Computed values

With DFT (PBE), we obtain for niobium at the molybdenum position in a sheet of zirconium molybdenum oxide ZrMo$_2$O$_8$ (x_Nb = 25%) a height between the outermost atoms of 7.178 Å, a mean distance from the doped site to its 4 nearest neighbours of 1.855 Å and a change in area per atom of 0.560 %.
Calculations on the neutral gallium vacancy (next to 1 Ga and 3 S) in a sheet of Ga$_2$SeS (36-atom supercell) with DFT (PBEsol) yield a height between the outermost atoms of 4.996 Å, a mean outward shift of the defect site's first shell of neighbours of -0.628 Å and a largest shift of a host atom of 1.350 Å.
With DFT (PBEsol), we obtain for the neutral indium vacancy in a sheet of indium gallium telluride InGaTe$_2$ (36-atom supercell) a height between the outermost atoms of 5.349 Å, a mean outward shift of the defect site's first shell of neighbours of -0.285 Å and a largest shift of a host atom of 0.510 Å.
Calculations on neutral sulfur on the selenium site (site 1 of 3) in a sheet of Sb$_4$SSe$_5$ (20-atom supercell) with DFT (PBEsol) yield a height between the outermost atoms of 6.793 Å, a mean outward shift of the defect site's first shell of neighbours of -0.056 Å and a largest shift of a host atom of 0.098 Å.